DFT results

PbSiGe2 (space group No. 25) was studied in PET-OMAD-S (machine-learned potential), where its average volume per atom equals 26.0 Å³/atom.